Within r²SCAN+rVV10, GaAl3As4 [P-43m] is found to have a formation energy of -0.6 eV per atom.
The (101) surface of Mg2Cd3Se5 [I-4m2] was studied in r²SCAN+rVV10, where its surface energy equals 0.6 J/m².
monoclinic SrCa3O4 [C2/m, #12] was studied in r²SCAN, where its density equals 3.86 g/cm³, its energy above competing phases equals 24 meV/atom and its cohesive energy equals 5.56 eV/atom.
Within HSE06 with spin-orbit coupling, orthorhombic C4N4Te [P212121, #19] is found to have a theoretical band gap of 2.6 eV.
orthorhombic BaIn2Sb4 [Pnma, #62] was studied in strained cells' levels (r²SCAN, without spin-orbit coupling), where its electrons' deformation potential equals 2.3 eV.
Within r²SCAN, the (010) surface of SrAl2O4 [P21] is found to have a surface energy of 1.5 J/m².
Experiment gives Al2O3 (α, R-3c) a thermal conductivity of 30 W/(m K) (298 K). Within Boltzmann equation in r²SCAN, theta-aluminum oxide (temperature: 300, grain: 20) is found to have a mean lattice thermal conductivity at 300 K by the Boltzmann equation in r2SCAN of 37.86 W/(m K), a lattice thermal conductivity in its worst direction at 300 K by the Boltzmann equation in r2SCAN of 28.19 W/(m K), a ratio of the best direction's lattice thermal conductivity to the worst's at 300 K by the Boltzmann equation in r2SCAN of 1.76, a mean width of the phonons, as a share of their frequency, at 300 K by the Boltzmann equation in r2SCAN of 0.71 %, a share of the lattice thermal conductivity that is tunnelling between modes at 300 K by the Boltzmann equation in r2SCAN of 1.16 % and a mean lattice thermal conductivity in r2SCAN at 300 K in grains of 20 nm of 12.91 W/(m K).
Within HSE, monoclinic Rb2Zn2O3 [P21/c, #14] is found to have a theoretical band gap of 3.1 eV.
Mg2RhGe [P63/mmc] was studied in r²SCAN+rVV10, where its net magnetic moment equals 0.0 μB per atom.
The (100) face of monoclinic SbO2F [Cc, #9] was studied in r²SCAN (remark: may be polar), where its surface energy equals 0.9 J/m².
The (001) face of orthorhombic V3Zn [Cmmm, #65] was studied in r²SCAN, where its surface energy equals 2.0 J/m².
Within r²SCAN, tetragonal Ti5Re4Cu [P4/mmm, #123] is found to have a formation energy of -0.4 eV per atom.
The (01-12) face of rhombohedral Sc2Ni3Be [R-3m, #166] (spin-unpolarized) was studied in r²SCAN, where its surface energy equals 1.8 J/m².
cubic LiEr6S8 [Fm-3m, #225] was studied in r²SCAN, where its plasma energy in r2SCAN equals 4.36 eV, its resistivity at 300 K of a square wire 8 nm wide in r2SCAN equals 36.4 μΩ cm, its phonon-limited resistivity at 77 K by Ziman's formula equals 3.52 μΩ cm, its Drude lifetime of the electrons at 300 K in r2SCAN equals 11.7 fs, its rise of the phonon-limited resistivity with temperature at 300 K in r2SCAN equals 0.366 % per K and its ratio of the highest to the lowest resistivity by direction in r2SCAN equals 1.00.
CdI2-type SiS2 [P-3m1] (temperature: 600, carriers: holes, doping: 19) was studied in strained cells' stresses (r²SCAN+rVV10), where its longitudinal modulus, as AMSET was given it equals 89 GPa.
Within r²SCAN+rVV10, the (11-20) face of rhombohedral ZnAlSbTe [R3m, #160] is found to have a surface energy of 0.6 J/m².
Within HSE06+D3, trigonal Mg2In2S5 [P-3m1, #164] is found to have a lattice thermal conductivity along a at 300 K by the Boltzmann equation in HSE06 of 9.26 W/(m K), a lattice thermal conductivity along b at 300 K by the Boltzmann equation in HSE06 of 9.26 W/(m K), a lattice thermal conductivity along c at 300 K by the Boltzmann equation in HSE06 of 1.85 W/(m K), a share of the heat-carrying phonons' scattering that is by four-phonon collisions at 300 K by the Boltzmann equation in HSE06 of 13.0 %, a lattice thermal conductivity in its best direction at 300 K by the Boltzmann equation in HSE06 of 9.26 W/(m K) and a free path beyond which half of the heat is carried at 300 K by the Boltzmann equation in HSE06 of 37.9 nm.
MgAlCrO4 [Imma] was studied in r²SCAN, where its volume equals 10 Å³ per atom.
Within r²SCAN+U, triclinic NaMn(CO3)2 [P-1, #2] is found to have a density of 3.15 g/cm³ and an energy above competing phases of -42 meV/atom.
Within r²SCAN, tetragonal TiPd2Al3 [P4/mmm, #123] is found to have a net magnetic moment of 0.0 μB per atom.
Within r²SCAN, the (010) surface of Pr2Ni3Ge5 [Ibam] (no spin) is found to have a surface energy of 1.1 J/m².
Within r²SCAN+rVV10, the (132) face of orthorhombic Hg2CdTe2S [Imm2, #44] is found to have a surface energy of 0.3 J/m².
hexagonal LaGaBi2 [P6/mmm, #191] was studied in r²SCAN, from the optical spectrum, where its plasma energy of the free electrons equals 3.41 eV.
cubic Sc3Se3S [Pm-3m, #221] was studied in r²SCAN+rVV10, where its net magnetic moment equals 0.0 μB per atom.
Within G0W0@r²SCAN, NbBO4 [I41/amd] is found to have a complexity factor of the electrons by G0W0 of 3.1, an electron mass by G0W0, in the lightest direction of 4.29 mₑ, an electron mass by G0W0, in the heaviest direction of 5.43 mₑ, an assured complexity factor of the electrons by G0W0 of 3.1 and an assured density-of-states mass of the electrons by G0W0 of 8.65 mₑ.
Within r²SCAN with independent particles and HSE06's gap, at 589 nm, monoclinic Pb3ZnNb2O9 (lead zinc niobate) [Cm, #8] (gap: HSE06, wavelength: 589, thickness: 500) is found to have a refractive index at 589 nm, if that lies below the direct gap of 2.454 and a birefringence at 589 nm, if that lies below the direct gap of 0.100.
The (103) face of tetragonal TbAu2Si2 [I4/mmm, #139] was studied in r²SCAN, where its work function equals 4.4 eV.
Within r²SCAN, rhombohedral BaSn2P2 [R-3m, #166] is found to have an electronic permittivity by r2SCAN of 18.30.
Within r²SCAN with independent particles and HSE06's gap, at long wavelengths, Ag2InGaS4 [I-4] (gap: HSE06, wavelength: 248, thickness: 500) is found to have a long-wave refractive index by independent particles of 2.43 and a long-wave birefringence by independent particles of 0.032.
cubic V6RhSi [Pm-3, #200] was studied in r²SCAN, where its net magnetic moment equals 0.0 μB per atom.
orthorhombic Sm2Ru [Pnma, #62] was studied in r²SCAN, where its shear modulus equals 19 GPa and its Young's modulus equals 52 GPa.
Within r²SCAN, harmonic, orthorhombic Na2ZnBr4 [Pnma, #62] is found to have a lowest optical phonon at Γ (negative if imaginary) by r2SCAN of 24 cm⁻¹, a highest phonon at Γ without the LO shift by r2SCAN of 230 cm⁻¹, a lowest phonon among the waves that double the cell (negative if imaginary) by r2SCAN of 15 cm⁻¹, a most imaginary phonon (negative, or 0 if there is none) by r2SCAN of 0 cm⁻¹, a top of the phonon spectrum by r2SCAN of 245 cm⁻¹ and a mean phonon frequency by r2SCAN of 114 cm⁻¹.